First-principles data

In2GaP2As in Imm2, (010) surface, 12.3 Å film; DFT (PBEsol); calculated band gap: 0.89 eV
(100)-oriented monoclinic ordered Hf0.5Zr0.5O2 surface in P21, #4, 10.1 Å slab; DFT (PBEsol); surface energy per unit area: 1.88 J/m2